Computed values

Q: What does harmonic transition-state theory on RPBE//rev-vdW-DF2 give for splitting of chemisorbed SiBrI2 into adsorbed SiBrI and an iodine adatom on Si-terminated C54-type TiSi2(111)?
A: The 200 °C forward rate constant, log10(k/s⁻¹) is 12.1, the 300 °C forward rate constant, log10(k/s⁻¹) is 12.1, the 400 °C forward rate constant, log10(k/s⁻¹) is 12.2 and the log10 of the reverse reaction rate per site in s⁻¹ at unit coverages and 300 °C is 10.0.

Task: estimate the LAK on r2SCAN geometries result for heavily Si-doped GaN (P6₃mc) at a doping level of 6.1×10²⁰ cm⁻³ (1.39% of Ga replaced) (periodic dopants in charge state q = 0, undoped lattice parameters from r2SCAN, w/o SOC) (remark: not checked against measurements).
Answer: height of the Fermi level above the conduction band bottom in the undoped crystal with the same free-electron density and a uniform neutralising background 0.931 eV